Calculated properties

compound	space group	method	total magnetic moment per atom [μB/atom]
cubic Ta-W-Co compound Ta₂WCo	Fm-3m	DFT (LDA)	0.2